First-principles data

HSE06 gives interstitial O near the interface of Al2SiO5 on GaN(0001) (5.4 Å into the GaN from interface 2, the N face, (000-1), of GaN against Al2SiO5, bonded to 4 Ga at charge +2, bonded to 3 Ga at charge -2) (remark: one site in one model; this method missed its lab check) a one third of the trace of the 14N hyperfine tensor A, atom with the most spin, charge state -1 of 27.2 MHz.
HSE06 gives a NH2-treated C dangling bond (Si3 back-bonded) near the SiO2/4H-SiC interface on the polar faces (1.0 Å inside 4H-SiC from interface 2, SiO2/4H-SiC on the (000-1) C face) (remark: one site in one model; its depth differs with its charge; this method missed its lab check) a one third of the trace of the 14N hyperfine tensor A, atom with the most spin, charge state +1 of 25.4 MHz.
HSE06 gives an interfacial N dangling bond backed by three Ga, with F added, in Al2O3/Al0.25Ga0.75N(0001) (1.2 Å deep in Al0.25Ga0.75N, interface 2, N-face (000-1) Al0.25Ga0.75N/Al2O3) (remark: one site in one model; the passivant doesn't stay bonded at the defect; the defect moves or rebonds away from this site; its depth differs with its charge; this method missed its lab check) a one third of the trace of the 14N hyperfine tensor A, atom with the most spin, charge state -1 of 34.7 MHz.
HSE06 gives a Ga vacancy near the interface of pseudomorphic Al0.5Ga0.5N on GaN(0001) (6.2 Å into the GaN from interface 1, the Ga face, (0001), of GaN against Al0.5Ga0.5N, at a site bonded to 4 N) (remark: one site in one model; the defect moves or rebonds away from this site; this method missed its lab check) a one third of the trace of the 14N hyperfine tensor A, atom with the most spin, charge state +4 of 62.2 MHz.
HSE06 gives a Ga-site vacancy with H added, near the interface of Si3N4 on the polar faces of Al0.25Ga0.75N (site in Al0.25Ga0.75N, distance to interface 1 = 3.2 Å, Al0.25Ga0.75N(0001) metal face next to Si3N4) (remark: one site in one model; a broken-symmetry spin state; this method missed its lab check) a one third of the trace of the 14N hyperfine tensor A, atom with the most spin, charge state +1 of -28.5 MHz.
HSE06 predicts that V_O–N complex near the a-SiO2/a-InGaZnO4 interface, model 2 (1.3 Å into the a-InGaZnO4 from interface 2) (remark: one site in one model; this method missed its lab check) has a one third of the trace of the 14N hyperfine tensor A, atom with the most spin, charge state +4 of 50.8 MHz.
HSE06 predicts that an O vacancy with added NH near the interface of amorphous HfO2 on amorphous InGa3Zn2O8 (0.2 Å into the amorphous HfO2 from interface 1) (remark: one site in one model; the passivant doesn't stay bonded at the defect; this method missed its lab check) has a one third of the trace of the 14N hyperfine tensor A, atom with the most spin, charge state +5 of 19.7 MHz.
HSE06 gives a nitrogen dangling bond with three Ga neighbours plus an added F atom, near the interface of Si3N4 grown on the polar faces of GaN (1.1 Å deep in GaN, interface 2, N-face (000-1) GaN/Si3N4) (remark: one site in one model; the passivant doesn't stay bonded at the defect; the defect moves or rebonds away from this site; its depth differs with its charge; this method missed its lab check) a one third of the trace of the 14N hyperfine tensor A, atom with the most spin, charge state -1 of 35.0 MHz.
HSE06 gives N_O near the a-HfO2/a-In3GaZn2O8 interface (6.4 Å from interface 1 in a-In3GaZn2O8, coordinated by 1 Ga, 2 In and 1 Zn) (remark: one site in one model; its depth differs with its charge; this method missed its lab check) a one third of the trace of the 14N hyperfine tensor A, atom with the most spin, charge state +4 of 44.5 MHz.
HSE06 gives N_O near the a-HfO2/a-InGaZn4O7 interface (at a depth of 2.9 Å in amorphous InGaZn4O7 from interface 2, with 1 Ga and 3 Zn nearest neighbors) (remark: one site in one model; this method missed its lab check) a one third of the trace of the 14N hyperfine tensor A, atom with the most spin, charge state 0 of 26.6 MHz.
HSE06 predicts that N on O's site near the interface of amorphous Al2O3 on amorphous In3GaZn2O8 (0.1 Å into the amorphous In3GaZn2O8 from interface 1, at a site bonded to 1 Al + 1 Ga + 1 In) (remark: one site in one model; its depth differs with its charge; this method missed its lab check) has a one third of the trace of the 14N hyperfine tensor A, atom with the most spin, charge state +2 of 31.7 MHz.
HSE06 gives interstitial O near the interface of Al2O3 on GaN(0001) (0.0 Å into the GaN from interface 2, the N face, (000-1), of GaN against Al2O3, bonded to 3 Ga at charge +2, bonded to 3 Al at charge -2) (remark: one site in one model; the defect moves or rebonds away from this site; its depth differs with its charge; this method missed its lab check) a one third of the trace of the 14N hyperfine tensor A, atom with the most spin, charge state +1 of 19.1 MHz.
HSE06 predicts that a Ga vacancy with added 2 H near the interface of SiO2 on the polar faces of GaN (3.3 Å deep in GaN, interface 1, Ga-face (0001) GaN/SiO2) (remark: one site in one model; this method missed its lab check) has a one third of the trace of the 14N hyperfine tensor A, atom with the most spin, charge state 0 of 31.6 MHz.